Simulation summary

DFT-HSE06 predicts that a Ta interstitial defect (Ta_i) in ordered AlSb0.75As0.25 (P-43m, no. 215) (ordered structure, atoms exchanged with the bulk elements) (remark: a lower state may be missing; a hybrid suits this metal reservoir poorly; not checked against measurements) has a formation energy (E_F = E_g/2) of 2.77 eV, a lowest-formation-energy charge state at midgap of 2 e, a formation energy at the VBM for charge state +2 of 1.35 eV, a formation energy at the VBM for charge state +1 of 2.16 eV and a formation energy at the VBM for charge state 0 of 3.36 eV.
HISS gives an O vacancy with added NH near the interface of HfO2/SiO2 on Si(001) (model 2) (d = 0.0 Å into Si, interface 1: upper Si(001)/SiO2) (remark: one site in one model; shallow levels aren't counted) a defect charge stable across the Si bandgap of 0.00 e.